First-principles data

amorphous InGaZnO4 (cooled at 270 K/ps), In atom (bonded to 5 O; to 6 O without the defect; 2.39 Å from the defect) at an O vacancy (charge 0; the missing O was bonded to 3 In and 1 Ga; nearest metals In at 1.5 Å, In at 2.1 Å, In at 2.4 Å, Ga at 2.8 Å and In at 3.7 Å) | LAK on r2SCAN geometries (remark: such values missed their lab check, which had only other elements; a learned potential made the glass) | quadrupole coupling constant C_Q of ¹¹⁵In: -203 MHz
amorphous In-Ga-Zn oxide (In:Ga:Zn = 2:2:1), In atom (bonded to 6 O at 2.11 to 2.49 Å), defect-free, quenched sample 2 | LAK on r2SCAN geometries (remark: such values missed their lab check, which had only other elements; a learned potential made the glass) | quadrupole coupling constant C_Q of ¹¹⁵In: -106 MHz
amorphous mixed oxide of indium, gallium and zinc in the atomic proportions 4:1:1, In atom (bonded to 6 O; 3.48 Å from the defect) at an O vacancy holding one H (charge -1; as H on metal; the missing O was bonded to 4 In; nearest metals In at 1.8 Å, In at 2.0 Å, In at 2.6 Å, In at 2.8 Å and In at 3.4 Å) | HSE06 on r2SCAN geometries (remark: such values missed their lab check, which had only other elements; a learned potential made the glass; it may ionize in a larger cell; metals trap two of the electrons, and in HSE06 such forms are almost never as stable as charge +1) | quadrupole coupling constant C_Q of ¹¹⁵In: 104 MHz
a-In-Ga-O (cation ratio In:Ga = 1:2), In atom (bonded to 5 O and 1 H; to 6 O without the defect; 1.79 Å from the defect) at an O vacancy holding one H (charge -1; as H on metal; the missing O was bonded to 2 In and 1 Ga; nearest metals Ga at 1.5 Å, In at 2.0 Å, In at 2.4 Å, Ga at 3.0 Å and Ga at 3.4 Å) | HSE06 on r2SCAN geometries (remark: such values missed their lab check, which had only other elements; a learned potential made the glass; metals trap two of the electrons, and in HSE06 such forms are almost never as stable as charge +1) | quadrupole coupling constant C_Q of ¹¹⁵In: -335 MHz
amorphous mixed oxide of indium, gallium and zinc in the atomic proportions 4:2:3, In atom (bonded to 5 O at 2.01 to 2.21 Å), quenched structure 3, no defects | LAK on r2SCAN geometries (remark: such values missed their lab check, which had only other elements; a learned potential made the glass) | quadrupole coupling constant C_Q of ¹¹⁵In: -152 MHz
amorphous In-Zn oxide (In:Zn = 5:1), In atom (bonded to 6 O; to 5 O without the defect; 2.92 Å from the defect) at interstitial H (charge -1; as a hydroxyl; nearest metals Zn at 2.5 Å, In at 2.6 Å, In at 2.8 Å, In at 2.9 Å and In at 2.9 Å) | r2SCAN (remark: such values missed their lab check, which had only other elements; a learned potential made the glass; it may ionize in a larger cell; metals trap two of the electrons, and in HSE06 such forms are almost never as stable as charge +1; includes a lasting rearrangement of the glass) | quadrupole coupling constant C_Q of ¹¹⁵In: -195 MHz | ηQ: 0.52
a-In-Zn-O (cation ratio In:Zn = 1:2), In atom (bonded to 6 O; 3.96 Å from the defect) at an O vacancy holding one H (charge -1; as H on metal; the missing O was bonded to 4 In; nearest metals In at 1.9 Å, In at 2.2 Å, In at 2.3 Å, In at 2.7 Å and Zn at 2.9 Å) | r2SCAN (remark: such values missed their lab check, which had only other elements; a learned potential made the glass; it may ionize in a larger cell; metals trap two of the electrons, and in HSE06 such forms are almost never as stable as charge +1) | quadrupole coupling constant C_Q of ¹¹⁵In: -140 MHz | ηQ: 0.49
amorphous In-Zn oxide (In:Zn = 1:3), In atom (bonded to 5 O at 2.00 to 2.25 Å), defect-free, quenched sample 2 | HSE06 on r2SCAN geometries (remark: such values missed their lab check, which had only other elements; a learned potential made the glass) | quadrupole coupling constant C_Q of ¹¹⁵In: -332 MHz
amorphous In₂O₃, In atom (with a share of the trapped electrons; neighbours O at 2.14, 2.15, 2.17, 2.18 and 2.27 Å; nearest metal In at 3.12 Å; 2.39 Å from the defect) at an O vacancy (charge 0; the missing O was bonded to 3 In; nearest metals In at 1.9 Å, In at 2.4 Å, In at 3.1 Å, In at 3.7 Å and In at 3.8 Å) | LAK on r2SCAN geometries (remark: such values missed their lab check, which had only other elements; a learned potential made the glass; the structure isn't a minimum in HSE06; it may ionize in a larger cell; includes a lasting rearrangement of the glass) | quadrupole coupling constant C_Q of ¹¹⁵In: 174 MHz | ηQ: 0.86
amorphous In-Ga-Zn oxide (In:Ga:Zn = 2:1:1), In atom (bonded to 6 O; 3.91 Å from the defect) at an O vacancy (charge 0; the missing O was bonded to 1 In, 1 Ga and 1 Zn; nearest metals Zn at 1.5 Å, Ga at 1.7 Å, In at 2.1 Å, Ga at 2.9 Å and Zn at 3.5 Å) | r2SCAN (remark: such values missed their lab check, which had only other elements; a learned potential made the glass) | quadrupole coupling constant C_Q of ¹¹⁵In: 97 MHz | ηQ: 0.04
a-In-Ga-O (cation ratio In:Ga = 1:1), In atom (bonded to 5 O and 1 H; to 6 O without the defect; 2.13 Å from the defect) at an O vacancy holding one H (charge +1; as H on metal; the missing O was bonded to 4 In; nearest metals In at 2.2 Å, In at 2.3 Å, In at 2.4 Å, In at 2.5 Å and In at 3.7 Å) | LAK on r2SCAN geometries (remark: such values missed their lab check, which had only other elements; a learned potential made the glass) | quadrupole coupling constant C_Q of ¹¹⁵In: -270 MHz
a-In-Zn-O (cation ratio In:Zn = 1:1), In atom (bonded to 6 O; 2.82 Å from the defect) at interstitial H (charge -1; as a hydroxyl; nearest metals Zn at 2.5 Å, In at 2.6 Å, In at 2.7 Å, Zn at 2.8 Å and In at 2.8 Å) | HSE06 on r2SCAN geometries (remark: such values missed their lab check, which had only other elements; a learned potential made the glass; it may ionize in a larger cell; metals trap two of the electrons, and in HSE06 such forms are almost never as stable as charge +1; includes a lasting rearrangement of the glass) | quadrupole coupling constant C_Q of ¹¹⁵In: -97 MHz